Simulation summary

HSE06-D3(BJ)//r²SCAN+rVV10 with a CCSD(T) cluster correction predicts that the reaction GeH4(g) → GeH3* + H* (dissociative adsorption) at the two atoms of the upper terrace's last dimer (bare Si and bare Si) on otherwise hydrogen-terminated Si(001) 2x1 surface with rebonded SB-type steps (4.73 nm² cell) (remark: not checked against measurements) has a precursor-state adsorption energy before reaction (negative = bound) of -0.08 eV and a reaction energy from separated reactants to product of -2.34 eV.
HSE06-D3(BJ)//r²SCAN+rVV10 with a ωB97M-V cluster correction predicts that the etch step (*O)2(*S)SiF + HCl(g) → (*O)2SiClF + *SH (HCl breaking the Si-S back bond; S in place of one of the site's O neighbours) on α-cristobalite SiO2(101) with 4.9 single silanols per nm² (1.63 nm² cell) (remark: not checked against measurements) has an adsorption energy of the pre-reaction complex (negative if exothermic) of -0.30 eV and a product energy relative to the separated reactants of 0.61 eV.